Calculated properties

## orthorhombic CuMgVO4 (Cmcm, No. 63)
r2SCAN with the gap of HSE06, with independent particles results
imaginary part of the film's refractive index at 248 nm: 0.96
film refractive index at 248 nm: 2.21

## cubic PtSbS (P213, No. 198)
r2SCAN, with independent particles results
imaginary part of the film's refractive index at 248 nm: 2.24
film refractive index at 248 nm: 2.26